DFT results

Li5GaO4 (P2/m) was studied in r2SCAN meta-GGA, where its energy of formation equals -2.08 eV/atom.
HfNiGa (I4mm) was studied in r2SCAN meta-GGA, where its energy of formation equals -0.41 eV/atom.
Within DFT (PBEsol), PtV8 (I4/mmm, tetragonal) is found to have an energy of formation of -0.21 eV/atom.
Within r2SCAN meta-GGA, RuNi3Si8 (Pm-3m) is found to have an energy of formation of -0.38 eV/atom.